Simulation summary

| crystal | space group | case | method | remark | pair binding energy (positive when binding is favorable) [eV] |
|---|---|---|---|---|---|
| copper | No. 225 | pair of substitutional In and Pd atoms on the Cu sublattice, cell with 108 lattice sites, actual separation 2.63 Å, nominal site separation 2.53 Å, 4 mutual host neighbours | PBEsol on rescaled r2SCAN geometries | the same calculation in r2SCAN missed its lab check on indium's pairs in Cu and Ag | 0.085 |